DFT results

crystal & space group & method & remark & result \\
\hline
orthorhombic Co4Ir3Ni & C222, no. 21 & r2SCAN meta-GGA & - & volume per atom 12.3 Å3/atom \\
L12 TiPt3 & Pm-3m & HSE06 hybrid DFT & doubtful & density of states within about 0.2 eV of the Fermi energy 0.214 states/eV per atom \\